DFT results

| Compound | Method | Result |
|---|---|---|
| cubic SnTe (100) with a cubic Xe (100) overlayer | r2SCAN+rVV10 with HSE06 band edges | valence band discontinuity ΔE_v (positive if higher in Xe) -4.01 eV; conduction band discontinuity ΔE_c (positive if higher in Xe) 2.71 eV |
| BiOCl/HfS2 bilayer | r2SCAN+rVV10 | interfacial binding energy (E_b) 12.3 meV/Å²; van der Waals gap 3.27 Å; interface dipole -0.0568 eV |